compound, symmetry, theory, remark, "energy of mixing ΔE_mix (reference states: Zn3SnSe4 and Mg3SnSe4, both in space group I-42m) [meV atom⁻¹]"
tetragonal Mg2Se4SnZn, I-42m, PET-OMAD-S (machine-learned potential), doubtful: the cell and its end members may not have kept one structure, -6.167